Simulation summary

According to r2SCAN meta-GGA, the (301) surface plane of BaNb2O6 (barium metaniobate) [#51] (remark: may be polar) has a specific surface energy of 0.9 J m⁻².
At the r2SCAN meta-GGA level, Li5NbO5 [#2] shows a total magnetic moment per atom of 0.0 Bohr magnetons per atom.
At the r²SCAN+rVV10 level, NaInSe2 [#166] shows a BTE-calculated LTC along the a axis at 300 K using r2SCAN of 2.68 W/m·K, a r2SCAN lattice thermal conductivity κL in the b direction at 300 K from the phonon Boltzmann equation of 2.68 W/m·K, a lattice thermal conductivity along the c axis at 300 K (BTE, r2SCAN) of 1.39 W/m·K, a phonon MFP at 50% of cumulative κL at 300 K from the Boltzmann transport equation with r2SCAN of 7.1 nm, a Tr(κL)/3 of the isotopically pure material at 300 K (BTE, r2SCAN functional) of 2.27 W/m·K and a four-phonon contribution to the total scattering rate of heat-carrying phonons at 300 K (BTE, r2SCAN) of 12.0 %.
According to anisotropic Eliashberg theory in PBEsol, TbPdCu4 [F-43m] has a superconducting critical temperature Tc (anisotropic Migdal–Eliashberg) of 0.0 K.
According to BSE on r²SCAN, Li5PSe4Cl2 [Cm] has a chlorine K-edge XANES linear dichroic signal of 0.05 Mb and a BSE core-exciton binding energy of the first Cl K-edge peak of -3.2 eV.
According to HSE06+D3, AuSe2 [P21/m] (remark: without scattering by electrons) has a lattice contribution to the a-axis thermal conductivity at 300 K (HSE06 + BTE) of 1.35 W/m·K, a κL along b at 300 K (BTE, HSE06) of 2.25 W/m·K, a κL along c at 300 K (HSE06, phonon BTE) of 3.53 W/m·K, a HSE06 BTE lattice thermal conductivity κL in the best-conducting direction at 300 K of 3.56 W/m·K and an average lattice thermal conductivity without isotope scattering at 300 K from the Boltzmann transport equation using HSE06 of 2.41 W/m·K.
At the r2SCAN meta-GGA level, SrNi2As2 [#139] shows a ρ of 6.46 g/cc, an E_compound − E_competing phases of -10 meV atom⁻¹, a cohesive energy per atom of 4.10 eV atom⁻¹ and a density of states at the Fermi level of 0.63 per eV per atom.
According to r2SCAN meta-GGA, the (321) surface of Ta2Ga [I4/mcm] has a work function Φ of 4.1 eV.
At the r2SCAN meta-GGA level, Y2CoSi2 [#12] (remark: the magnetic order is undecided) shows a largest local moment of 0.95 Bohr magnetons, a saturation magnetisation μ_0M_s of 0.16 T, an abs(P(EF)) of 27 % and an energy change from FM to the most stable non-FM ordering of 5 meV per magnetic atom.
According to r²SCAN+rVV10, Bi3SbTe6 [#166] has a BTE-calculated LTC along the a axis at 300 K using r2SCAN of 1.57 W/m·K, a r2SCAN lattice thermal conductivity κL in the b direction at 300 K from the phonon Boltzmann equation of 1.57 W/m·K, a lattice thermal conductivity along the c axis at 300 K (BTE, r2SCAN) of 0.59 W/m·K, a phonon MFP at 50% of cumulative κL at 300 K from the Boltzmann transport equation with r2SCAN of 32.3 nm, a Tr(κL)/3 of the isotopically pure material at 300 K (BTE, r2SCAN functional) of 1.25 W/m·K and a four-phonon contribution to the total scattering rate of heat-carrying phonons at 300 K (BTE, r2SCAN) of 6.5 %. As measured, Bi1.5Sb0.5Te3 (alloy, R-3m) has a thermal conductivity of 0.79 W/(m K) (single crystal, in the basal plane, 298 K, lattice part, p-type).
According to r²SCAN+U, of the electrons alone, at long wavelengths, Cs3VF8 [#186] has a birefringence of 0.021 and an optical refractive index of 1.580.
According to MPB, on r²SCAN with the gap of HSE06, GaSiO3 [P-31m] has a shortest wavelength with anomalous dispersion in a waveguide of 683 nm.
At the r2SCAN meta-GGA level, the (10-11) surface of Ti4SiN3 [P63/mmc] shows a specific surface energy of 1.9 J m⁻².
According to DD-r²SCANH, Dy2O2S (dysprosium oxysulfide) [#164] (remark: 4f levels left out) has a theoretical E_gap of 4.8 eV.
At the HSE06 hybrid DFT level, BaSrLaBiO6 [P-1] shows a theoretical E_gap of 3.7 eV.
According to r²SCAN+rVV10, NaAuTe [#194] has a theoretical E_gap of 0.0 eV.
According to HSE06 hybrid DFT, KLiTe [#129] has a theoretical Eg^dir of 3.28 eV.
According to a model fitted to full electron-phonon transport (PBEsol, on bands fitted to HSE06's, with spin-orbit coupling), CuPt-ordered GaAlAs2 [R3m] has a highest direction-averaged hole power factor (PF), modeled by a fit to full matrix elements of 19 μW/(cm K²) and an optimal orientation-averaged n-type S²σ from a model fitted to full e-ph matrix elements of 18 μW/(cm K²).
According to DD-RSH-CAM with spin-orbit coupling, CsSbTeO6 [#74] has a theoretical minimum direct energy gap less the fundamental gap with the dielectric-dependent range-separated hybrid DD-RSH-CAM of 0.30 eV.
At the r²SCANh level, Ti3GeO8 [#21] shows a total magnetic moment per atom of 0.0 Bohr magnetons per atom.
According to Boltzmann equation in r²SCAN+U, RbCrV2O7 [#13] has a wave-like tunneling fraction of the lattice thermal conductivity at 300 K from the Boltzmann transport equation with r2SCAN+U of 8.38 % and a r2SCAN+U BTE mode-averaged phonon linewidth normalized by frequency at 300 K of 1.59 %.
At the r2SCAN meta-GGA level, magnesite (MgCO3) [R-3c] shows a ρ of 3.02 g/cc, an E_compound − E_competing phases of -150 meV atom⁻¹ and a cohesive energy per atom of 5.78 eV atom⁻¹. Experiment gives it a density of 3.05 g/cm³ (magnesite, approximate specific gravity of mineral) and a cohesive energy of 5.648 eV per atom.
At the r2SCAN meta-GGA level, the (211) Sc3In5O12 surface [#230] (remark: perhaps lowered by a distortion) shows a specific surface energy of 0.9 J m⁻².
According to r2SCAN meta-GGA, the (211) HfTaTc2 surface [#225] has a specific surface energy of 3.0 J m⁻².